r2SCAN+rVV10 predicts that a surface N atom (bonded to Si, and to W of the adsorbate; accepting an H bond from N; level with the adsorbate-free surface's top heavy atom) beside the adsorbed product of the step N-H* + WCl5 → N-WCl4* + HCl on β-Si3N4(0001) surface with 6.0 NH2 and 6.0 NH groups per nm² (adsorbed at a surface density of 0.67 × 10¹⁴ per cm²) (remark: the product may have lower forms) has an internuclear distance of the nitrogen-silicon bond of 1.74 angstrom, a d(N–W_ads) of 1.74 angstrom and a r(H···A) as hydrogen-bond acceptor from N–H of 1.89 angstrom.